Computed values

| Crystal | System | Theory | Remark | Result |
|---|---|---|---|---|
| elementary step Me-amd_ads + CH3CH2OH_ads → HMe-amd_ads + CH3CH2O_ads on the (111) facet of Ni | HMe-amd: N,N'-dimethylacetamidine, Me-amd: N,N'-dimethylacetamidinate | harmonic transition-state theory on r2SCAN+rVV10//rev-vdW-DF2 | the same calculation in rev-vdW-DF2 missed its lab check on barriers | log10(k_f/s⁻¹) at 200 °C, per site at unit coverages 9.0; log10(k_f/s⁻¹) at 300 °C, per site at unit coverages 9.3; log10(k_f/s⁻¹) at 400 °C, per site at unit coverages 9.5; 300 °C reverse rate constant per site at unit coverages, log10(k/s⁻¹) 8.1 |
| bond scission of adsorbed CH3C(O)2CHC(CH2)O that gives CH3C(O)2CHC(CH)O* and H* on ruthenium (10-15) | - | harmonic transition-state theory on RPBE//rev-vdW-DF2 | - | log10 k_fwd (s⁻¹) at 200 °C 2.7; log10 k_fwd (s⁻¹) at 300 °C 4.6; log10 k_fwd (s⁻¹) at 400 °C 5.9; 300 °C reverse rate constant per site at unit coverages, log10(k/s⁻¹) 5.7 |
| reaction Al(C2H5)2(acac)* → Al(C2H5)2* + acac* on Al-terminated RuAl(100) | acac: acetylacetonate | harmonic transition-state theory on RPBE//rev-vdW-DF2 | only an estimate, as no saddle converged | log10 k_fwd (s⁻¹) at 200 °C -1.9; log10 k_fwd (s⁻¹) at 300 °C 0.9; log10 k_fwd (s⁻¹) at 400 °C 2.9; 300 °C reverse rate constant per site at unit coverages, log10(k/s⁻¹) 10.4; reactive sticking coefficient at 300 °C (log10) -13.4 |
| the reaction cyclo[CH(SiH)CHCHCHCH]* → cyclo[CH(Si)CHCHCHCH]* + H* on Si-terminated IrSi(011) (axes b < a < c) | - | harmonic transition-state theory on r2SCAN+rVV10//rev-vdW-DF2 | the same calculation in rev-vdW-DF2 missed its lab check on barriers | log10 k_fwd (s⁻¹) at 200 °C 9.5; log10 k_fwd (s⁻¹) at 300 °C 10.2; log10 k_fwd (s⁻¹) at 400 °C 10.7; 300 °C reverse rate constant per site at unit coverages, log10(k/s⁻¹) 11.8 |
| scission of surface-bound CH3NCH into surface-bound CH3N and CH on the Al/Sc termination of Al3Sc(111) | - | harmonic transition-state theory on optB88-vdW//rev-vdW-DF2 | the same calculation in rev-vdW-DF2 missed its lab check on barriers | log10 k_fwd (s⁻¹) at 200 °C 6.0; log10 k_fwd (s⁻¹) at 300 °C 7.3; log10 k_fwd (s⁻¹) at 400 °C 8.2; 300 °C reverse rate constant per site at unit coverages, log10(k/s⁻¹) 0.2 |
| Ti(CH3)2* + H* → Ti(CH3)* + CH4* on TiN(100) (N/Ti termination) | - | harmonic transition-state theory on RPBE//rev-vdW-DF2 | a lower minimum lies just before the saddle; only an estimate, as no saddle converged | log10(k_f/s⁻¹) at 200 °C, per site at unit coverages 12.0; log10(k_f/s⁻¹) at 300 °C, per site at unit coverages 12.7; log10(k_f/s⁻¹) at 400 °C, per site at unit coverages 13.1 |
| the reaction Al(CH3)Cl* → Al(CH3)* + Cl* on Al/Co-terminated CoAl(110) | - | harmonic transition-state theory on optB88-vdW//rev-vdW-DF2 | the same calculation in rev-vdW-DF2 missed its lab check on barriers | log10 k_fwd (s⁻¹) at 200 °C 10.9; log10 k_fwd (s⁻¹) at 300 °C 11.1; log10 k_fwd (s⁻¹) at 400 °C 11.3; 300 °C reverse rate constant per site at unit coverages, log10(k/s⁻¹) 9.3 |
| reaction Al(CH3)2* + CuI* → Al(CH3)2I* + Cu* on Cu(111) | - | harmonic transition-state theory on RPBE//rev-vdW-DF2 | the saddle is only one stage's, and another may be higher; DFT didn't follow the whole path | log10(k_f/s⁻¹) at 200 °C, per site at unit coverages 9.4; log10(k_f/s⁻¹) at 300 °C, per site at unit coverages 9.7; log10(k_f/s⁻¹) at 400 °C, per site at unit coverages 9.9; 300 °C reverse rate constant per site at unit coverages, log10(k/s⁻¹) 10.8 |
| Al–F scission on Al/Ni-terminated NiAl(110) (*Al(N(CH3)2)F → *Al(N(CH3)2) + *F) | - | harmonic transition-state theory on rev-vdW-DF2 | this method missed its lab check on barriers | log10 k_fwd (s⁻¹) at 200 °C 2.3; log10 k_fwd (s⁻¹) at 300 °C 4.5; log10 k_fwd (s⁻¹) at 400 °C 5.9; 300 °C reverse rate constant per site at unit coverages, log10(k/s⁻¹) 13.0 |
| bond scission of adsorbed CH3CN that gives CH3C* and N* on iridium (111) | - | harmonic transition-state theory on RPBE//rev-vdW-DF2 | - | log10 k_fwd (s⁻¹) at 200 °C 3.7; log10 k_fwd (s⁻¹) at 300 °C 5.4; log10 k_fwd (s⁻¹) at 400 °C 6.6; 300 °C reverse rate constant per site at unit coverages, log10(k/s⁻¹) -1.9; reactive sticking coefficient at 300 °C (log10) -8.7 |
| SiH2N(CH3)2(ads) → SiHN(CH3)2(ads) + H(ads) on Si-terminated C54-phase TiSi2(111) | - | harmonic transition-state theory on optB88-vdW//rev-vdW-DF2 | the same calculation in rev-vdW-DF2 missed its lab check on barriers | log10 k_fwd (s⁻¹) at 200 °C 5.4; log10 k_fwd (s⁻¹) at 300 °C 6.8; log10 k_fwd (s⁻¹) at 400 °C 7.7; 300 °C reverse rate constant per site at unit coverages, log10(k/s⁻¹) 7.2 |
| the reaction CH3CH2CHC* → CH3CHCHC* + H* on Mo(110) | - | harmonic transition-state theory on rev-vdW-DF2 | this method missed its lab check on barriers | log10 k_fwd (s⁻¹) at 200 °C 10.9; log10 k_fwd (s⁻¹) at 300 °C 11.3; log10 k_fwd (s⁻¹) at 400 °C 11.5; 300 °C reverse rate constant per site at unit coverages, log10(k/s⁻¹) 6.1 |
| bond scission of adsorbed SiHCl3 that gives SiHCl2* and Cl* on tungsten (110) | - | harmonic transition-state theory on RPBE//rev-vdW-DF2 | it probably has a faster way to split; the saddle is mainly another motion than the bond's breaking; the reactant is unbound in this method, so this means little | log10 k_fwd (s⁻¹) at 200 °C 10.9; log10 k_fwd (s⁻¹) at 300 °C 11.1; log10 k_fwd (s⁻¹) at 400 °C 11.3 |
| the reaction H2O2* + Cl* → OOH* + HCl* on Rh(111) | - | harmonic transition-state theory on r2SCAN+rVV10//rev-vdW-DF2 | the same calculation in rev-vdW-DF2 missed its lab check on barriers; only an estimate, as no saddle converged; the slab's lower magnetic state isn't used | log10(k_f/s⁻¹) at 200 °C, per site at unit coverages 1.0; log10(k_f/s⁻¹) at 300 °C, per site at unit coverages 3.3; log10(k_f/s⁻¹) at 400 °C, per site at unit coverages 4.9 |
| reaction MoF* → Mo* + F* on Mo/Si-terminated tetragonal MoSi2(110) | - | harmonic transition-state theory on RPBE//rev-vdW-DF2 | - | log10 k_fwd (s⁻¹) at 200 °C 0.3; log10 k_fwd (s⁻¹) at 300 °C 2.4; log10 k_fwd (s⁻¹) at 400 °C 3.9; 300 °C reverse rate constant per site at unit coverages, log10(k/s⁻¹) 11.0 |
| the reaction CH3CH2CH2* → CH3CHCH2* + H* on Mo/N-terminated β-Mo2N(001) | - | harmonic transition-state theory on r2SCAN+rVV10//rev-vdW-DF2 | the same calculation in rev-vdW-DF2 missed its lab check on barriers | log10 k_fwd (s⁻¹) at 200 °C 9.2; log10 k_fwd (s⁻¹) at 300 °C 9.8; log10 k_fwd (s⁻¹) at 400 °C 10.3; 300 °C reverse rate constant per site at unit coverages, log10(k/s⁻¹) 5.2 |
| elementary step CH3C(O)CHC(CH2)O* + * → CH3C(O)CHCCH2* + O* on NiSi2(111) with Si termination | - | harmonic transition-state theory on RPBE//rev-vdW-DF2 | the surface itself rearranges | log10 k_fwd (s⁻¹) at 200 °C 6.4; log10 k_fwd (s⁻¹) at 300 °C 7.4; log10 k_fwd (s⁻¹) at 400 °C 8.2; 300 °C reverse rate constant per site at unit coverages, log10(k/s⁻¹) 8.0 |
| reaction Ti(C6H6)* → Ti(cyclo[CCHCHCHCHCH])* + H* on Al-terminated Al3Ti(110) | - | harmonic transition-state theory on optB88-vdW//rev-vdW-DF2 | the same calculation in rev-vdW-DF2 missed its lab check on barriers | log10 k_fwd (s⁻¹) at 200 °C -5.1; log10 k_fwd (s⁻¹) at 300 °C -2.0; log10 k_fwd (s⁻¹) at 400 °C 0.1; 300 °C reverse rate constant per site at unit coverages, log10(k/s⁻¹) 3.9 |
| the reaction Si2H6* + I* → SiH3SiH2* + HI* on Si-terminated TiSi(210) (axes b < c < a) | - | harmonic transition-state theory on RPBE//rev-vdW-DF2 | an adsorbate has partly split; the barrier may be far too high, as the path may not begin at the reactant's lowest pose; only an estimate, as no saddle converged | log10(k_f/s⁻¹) at 200 °C, per site at unit coverages -6.1; log10(k_f/s⁻¹) at 300 °C, per site at unit coverages -2.5; log10(k_f/s⁻¹) at 400 °C, per site at unit coverages 0.1 |
| reaction SiCl3N(CH3)2* → SiCl2N(CH3)2* + Cl* on Si-terminated ZrSi2(021) (axes c < a < b) | - | harmonic transition-state theory on r2SCAN+rVV10//rev-vdW-DF2 | the same calculation in rev-vdW-DF2 missed its lab check on barriers | log10 k_fwd (s⁻¹) at 200 °C 7.1; log10 k_fwd (s⁻¹) at 300 °C 8.0; log10 k_fwd (s⁻¹) at 400 °C 8.7; 300 °C reverse rate constant per site at unit coverages, log10(k/s⁻¹) -5.3; reactive sticking coefficient at 300 °C (log10) -3.9 |
| the reaction SiHCl* → SiCl* + H* on Co/Si-terminated CoSi2(110) | - | harmonic transition-state theory on RPBE//rev-vdW-DF2 | - | log10 k_fwd (s⁻¹) at 200 °C 13.0; log10 k_fwd (s⁻¹) at 300 °C 13.1; log10 k_fwd (s⁻¹) at 400 °C 13.1; 300 °C reverse rate constant per site at unit coverages, log10(k/s⁻¹) 8.6 |
| formation of SiIN(C(CH3)(NCH(CH3)2))(CH(CH3)2)* and I* from SiI2N(C(CH3)(NCH(CH3)2))(CH(CH3)2)* on the CoSi(100) surface terminated by Co and Si atoms | - | harmonic transition-state theory on RPBE//rev-vdW-DF2 | close to its periodic image, so may depend on the cell's size; no saddle, as the path falls straight to the products | log10 k_fwd (s⁻¹) at 200 °C 13.0; log10 k_fwd (s⁻¹) at 300 °C 13.1; log10 k_fwd (s⁻¹) at 400 °C 13.1; 300 °C reverse rate constant per site at unit coverages, log10(k/s⁻¹) 5.1 |
| the reaction SiF2I* → SiF2* + I* on Si-terminated TaSi2(10-12) | - | harmonic transition-state theory on rev-vdW-DF2 | this method missed its lab check on barriers | log10 k_fwd (s⁻¹) at 200 °C 11.2; log10 k_fwd (s⁻¹) at 300 °C 11.5; log10 k_fwd (s⁻¹) at 400 °C 11.7 |